Computed values

We ran r2SCAN+rVV10 on HCl adsorbed on Cl-terminated Si(111), with one Cl on each top Si atom (coverage 0.87 per nm², intact) (remark: not checked against measurements) and found that its adsorption energy (negative if bound) is -0.15 eV.
When the aqueous [Bi(NH2OH)(H2O)7]³⁺ ion (dodecahedral, singlet, ligand bound by 1 O on N, protonated at amine N; ligand, in any protonation state: hydroxylamine) is calculated with B3LYP-D4/C-PCM with 12 explicit outer waters, the mean bond length from Bi to the ligand's O on N is 2.250 Å, the mean bond length from Bi to water is 2.591 Å, the number of hydrogen bonds donated to the outer waters is 16 and the number of hydrogen bonds accepted from the outer waters is 5.
When WOCl4 on W(110) is calculated with optB88-vdW//rev-vdW-DF2 (remark: the same calculation in rev-vdW-DF2 missed its lab check; some starts fell apart, so it may be short-lived), the adsorption energy (negative if bound) is -4.64 eV and the formation energy (against W(s), HCl(g), H2O(g) and H2(g)) is -6.36 eV.
We ran HSE06 on r2SCAN geometries on an O atom (bonded to 1 In and 2 Ga; 3.16 Å from the defect) at an O vacancy (charge 0; the missing O was bonded to 2 In and 1 Ga; nearest metals Ga at 1.6 Å, In at 1.9 Å, In at 2.4 Å, Ga at 3.0 Å and Ga at 3.4 Å) in non-crystalline In-Ga oxide of metal composition In:Ga = 1:2 (remark: such values missed their lab check; a learned potential made the glass) and found that its quadrupole coupling C_Q of ¹⁷O is 5.06 MHz.
When gas-phase bond cleavage in B2(OH)4⁺ yielding neutral H and a rearranged isomer of HOB(OH)B(O)OH⁺ (parent molecule: tetrahydroxydiboron) is calculated with ωB97M-V//ωB97X-D3(BJ) (remark: not checked against measurements; the ion is at best metastable), the dissociation energy at 0 K is -0.14 eV.
When Zr_Co in CoSi2(111) (Si-terminated, site depth 3.8 Å) (Zr relaxes off the site) is calculated with RPBE on rescaled rev-vdW-DF2 geometries (remark: the same calculation in rev-vdW-DF2 missed its lab check on pure metals; the thin clean slab is slightly more stable with its upper planes slid; a host atom moved far off its site), the substitution energy (Zr taken from solid Zr, Co returned to ferromagnetic solid Co) is 1.67 eV.
When the surface reaction CH2CHCHCH(ads) + O(ads) → CHCHCHCH(ads) + OH(ads) on Ru(0001) is calculated with rev-vdW-DF2 (remark: this method missed its lab check), the activation barrier from the separately adsorbed reactants is 1.55 eV.
When a-In-Ga-Zn-O (In:Ga:Zn = 2:1:3) containing an F_i defect (at a site where it rests at charge -1 as a fluoride ion, with F bonded to Ga at 1.89 Å, Ga at 2.12 Å, Fermi level at the conduction band minimum, against ½F2) is calculated with DD-PBE0 (remark: a learned potential made the glass; not checked against measurements; one site in one model), the formation energy (charge -1) is -3.32 eV.
When the gas-phase negative-ion formation process PbS + e⁻ → S + Pb⁻ is calculated with CCSD(T)//ωB97X-D3(BJ) (remark: not checked against measurements), the thermochemical threshold energy at 0 K is 3.27 eV.
We ran LAK on r2SCAN geometries on an In atom (neighbours O at 2.17, 2.19, 2.21, 2.29, 2.29 and 2.34 Å; nearest metal Ga at 3.18 Å; 2.3 Å from the defect) at an O vacancy holding one H (charge 0; as H on metal; the missing O was bonded to 1 In, 2 Ga and 1 Zn; nearest metals Ga at 1.8 Å, Zn at 2.1 Å, In at 2.3 Å, Ga at 2.5 Å and Ga at 3.5 Å) in amorphous multicomponent oxide with In, Ga and Zn cations in a mole ratio of 1:4:1 (remark: not checked against measurements; a learned potential made the glass; it may ionize in a larger cell; the isotropic part lacks core polarization; this form is never the stable one in HSE06) and found that its isotropic ¹¹⁵In hyperfine coupling is 226 MHz, its principal ¹¹⁵In hyperfine value (smallest in size) is 224 MHz, its principal ¹¹⁵In hyperfine value (middle in size) is 224 MHz and its principal ¹¹⁵In hyperfine value (largest in size) is 230 MHz.
We ran r2SCAN with HSE06 band edges on C_i in orthorhombic HfO2 in Pca2_1, no. 29 (remark: a lower state may be missing) and found that its highest stable charge is 4 e and its lowest stable charge is -2 e.
We ran r2SCAN-D4//ωB97X-D3(BJ) on the gas-phase dissociative electron attachment e⁻ + SiH2(iBu) → SiH2 + iBu⁻ (remark: not checked against measurements) and found that its thermochemical threshold energy at 0 K is 2.86 eV.
We ran r2SCAN-D4//ωB97X-D3(BJ) on the gas-phase dissociation CF3CO → CF2CO + F (parent molecule: trifluoroacetyl radical) (remark: not checked against measurements) and found that its bond dissociation energy at 0 K is 3.93 eV.
We ran HSE06 ΔSCF on r2SCAN geometries on an O atom (neighbours Zn at 1.89 Å (which has 4 O), In at 2.07 Å (5 O), In at 2.23 Å (5 O)) in underdense amorphous InGaZnO4 of density 4.75 g/cm³ (defect-free, quenched sample 6) (remark: not checked against measurements; a learned potential made the glass) and found that its core-level O 1s binding-energy shift (relative to its element's mean in the defect-free film) is -0.71 eV.
When the ligand-exchange equilibrium [B(HO2)(OH)3]⁻ + H2O2 ⇌ [B(HO2)2(OH)2]⁻ + H2O in water (ligand, in any protonation state: peroxide) is calculated with r2SCAN-D4/SMD//B3LYP-D4 with no outer waters (remark: not checked against measurements, and ωB97M-V/SMD's mean absolute error on binding constants is 8.1 log units), the log10 of the equilibrium constant at 25 °C is 1.6.
When the gas-phase abstraction Ir(EtCp)(cod) + CH3 → Ir(cyclo[C(CH2CH2)CHCHCHCH])(cod) + CH4 (cod: 1,5-cyclooctadiene) is calculated with PBE0-D3(BJ)//ωB97X-D3(BJ) (remark: the same calculation in ωB97M-V missed its lab check on transition metals' reaction enthalpies), the reaction enthalpy at 298 K is -17.4 kJ/mol.
When the coherent twin boundary on (112) in cubic Mo in Im-3m, no. 229 (under 3% tensile strain along the plane's normal, counting the work against that constant stress) is calculated with RPBE on r2SCAN geometries (remark: not checked against measurements), the fault energy is 455 mJ/m².
We ran ωB97M-V//ωB97X-D3(BJ) on the gas-phase dissociation POBr⁻ → PO + Br⁻ (remark: not checked against measurements) and found that its dissociation energy at 0 K is 1.30 eV.
We ran rev-vdW-DF2 on the reaction HBr* → Br* + H* on Si-terminated C54-TiSi2(111) precovered with 18.4 Si per nm² (1.36 nm² cell) (remark: this method missed its lab check on clean surfaces' barriers; the surface itself rearranges; the layer rearranges into a lower form than its reference; an adsorbed state may be short-lived; the layer is metastable; a lower path, on which other bonds change too, may exist) and found that its activation barrier from the adsorbed reactant is 0.38 eV and its reverse activation barrier from the separately adsorbed products is 2.27 eV.
When the ionizing collision of an electron with a free MoOFCl molecule producing MoOF + Cl⁺ + 2e is calculated with r2SCAN-D4//ωB97X-D3(BJ) (remark: not checked against measurements), the thermochemical threshold energy at 0 K is 17.43 eV.
When an O atom (bonded to 3 In; to 4 In without the defect; 2.97 Å from the defect) at an O vacancy holding one H (charge +1; as H on metal; the missing O was bonded to 3 In; nearest metals In at 1.6 Å, In at 2.2 Å, In at 2.4 Å, In at 3.1 Å and In at 3.8 Å) in am-In2O3 is calculated with r²SCAN (remark: such values missed their lab check; a learned potential made the glass; includes a lasting rearrangement of the glass), the quadrupole coupling C_Q of ¹⁷O is 3.76 MHz and the field-gradient asymmetry η is 0.70.
We ran r2SCAN+rVV10 on wurtzite Al0.67Sc0.33N containing 50 at.% gallium relative to total cations (stress-free, one quasi-random Ga24Sc16Al8N48 cell) and found that its mean Bader charge of Ga is 1.64 e, its mean Bader charge of Al is 2.49 e, its mean Bader charge of Sc is 1.89 e and its mean Bader charge of N is -1.87 e.
We ran r2SCAN with semicore states on an O atom (bonded to 2 In and 2 Ga at 1.88 to 2.24 Å) in amorphous multicomponent oxide with In, Ga and Zn cations in a mole ratio of 3:2:1 (defect-free, quenched sample 2) (remark: such values missed their lab check; a learned potential made the glass; the sign means little, as η is near 1) and found that its quadrupole coupling C_Q of ¹⁷O is -2.94 MHz.
We ran r²SCAN on an O atom (bonded to 4 In; to 3 In without the defect; 2.99 Å from the defect) at interstitial H (charge -1; as a hydroxyl; nearest metals In at 2.6 Å, In at 2.6 Å, In at 2.6 Å, In at 2.7 Å and In at 3.4 Å) in amorphous multicomponent oxide with In, Ga and Zn cations in a mole ratio of 10:1:1 (remark: such values missed their lab check; a learned potential made the glass; it may ionize in a larger cell; metals trap two of the electrons, and in HSE06 such forms are almost never as stable as charge +1) and found that its quadrupole coupling C_Q of ¹⁷O is -3.16 MHz and its field-gradient asymmetry η is 0.57.
When the gas-phase reaction Ge(hmds)2 + H2O → Ge(hmds)(OH) + SiMe3(NHSiMe3) (hmds: bis(trimethylsilyl)amido) is calculated with ωB97M-V//PBE0-D3(BJ) (remark: not checked against measurements), the reaction enthalpy at 298 K is -44.3 kJ/mol, the Gibbs energy of reaction at 298 K and 1 bar is -67 kJ/mol, the Gibbs energy of reaction at 500 K and 1 bar is -83 kJ/mol and the Gibbs energy of reaction at 700 K and 1 bar is -100 kJ/mol.
We ran r2SCAN-D4//ωB97X-D3(BJ) on the gas-phase dissociation XeF → Xe + F (remark: not checked against measurements) and found that its bond dissociation energy at 0 K is 0.52 eV.
When CH3Cl on (010)-oriented ScSi with a mixed Sc/Si terminating layer (crystal axes chosen so that c < a < b) is calculated with detailed balance with unit sticking on optB88-vdW//rev-vdW-DF2 (remark: the same calculation in rev-vdW-DF2 missed its lab check on binding energies; the program warned about an electronic state), the log10 of the desorption rate constant in s⁻¹ (200 °C) is 8.2, the log10 of the desorption rate constant in s⁻¹ (300 °C) is 9.3 and the log10 of the desorption rate constant in s⁻¹ (400 °C) is 10.0.
When a Si atom (bonded to 3 H and N) of intact adsorbed trisilylamine on clean (010)-oriented NiSi surface (Pnma convention, b shorter than a and c) (coverage 0.89 per nm²) is calculated with r2SCAN ΔSCF on r2SCAN+rVV10 geometries (remark: its lab check passed, but had no case like this; the thin slab distorts; the surface is metastable, as it has a lower form; partly dissociated, with a bond stretched by over 18%; at best metastable, as a reacted form is lower), the core-level Si 2p3/2 binding energy (from the Fermi level, calibrated to one measured line) is 101.36 eV, the core-level Si 2p3/2 binding-energy shift (relative to the substrate's own line) is 1.79 eV, the initial-state part of the Si 2p3/2 shift (relative to the substrate's own line) is 0.33 eV and the final-state (screening) part of the Si 2p3/2 shift (relative to the substrate's own line) is 1.46 eV.
We ran HSE06 on r2SCAN geometries on an O atom (bonded to 4 In; 2.57 Å from the defect) at interstitial H (charge -1; as a hydroxyl; nearest metals In at 2.3 Å, Zn at 2.3 Å, In at 2.4 Å, In at 2.5 Å and In at 2.9 Å) in non-crystalline In-Zn oxide of metal composition In:Zn = 2:1 (remark: such values missed their lab check; a learned potential made the glass; it may ionize in a larger cell; metals trap two of the electrons, and in HSE06 such forms are almost never as stable as charge +1; includes a lasting rearrangement of the glass) and found that its quadrupole coupling C_Q of ¹⁷O is 2.07 MHz.
We ran B2GP-PLYP-D3(BJ)//ωB97X-D3(BJ) on the gas-phase dissociative electron attachment e⁻ + TaCl5(py) → TaCl4(py) + Cl⁻ (py: pyridine) (remark: not checked against measurements) and found that its thermochemical threshold energy at 0 K is 0.34 eV.
When the Fe_Ga–V_N pair in GaN (charge 0, spin 2, about Cs symmetry, nucleus: Ga with 4 N at 1.92 to 1.96 Å, 3.16 Å from the atom with the most spin, mean of 4 alike) is calculated with DD-PBE0 on HSE06 geometries, the quadrupole coupling eQVzz/h of ⁶⁹Ga is -7.66 MHz and the net spin on the atom (in its Voronoi cell) is 0.009 electrons.
We ran r²SCAN on O vacancy with added N near the amorphous HfO2/amorphous InGa3Zn2O8 interface (5.8 Å into the amorphous HfO2 from interface 1) (remark: one site in one model; a lower structure may be missing; includes a wider rearrangement of the stack; not checked against measurements) and found that its binding energy (positive if bound) relative to a free N atom (charge +2 before and after) is 1.98 eV, its binding energy (positive if bound) relative to a free N atom (Fermi level at the VBM of amorphous InGa3Zn2O8) is 4.80 eV, its binding energy (positive if bound) relative to a free N atom (Fermi level at mid-gap of amorphous InGa3Zn2O8) is 3.09 eV and its binding energy (positive if bound) relative to a free N atom (Fermi level at the CBM of amorphous InGa3Zn2O8) is 1.98 eV.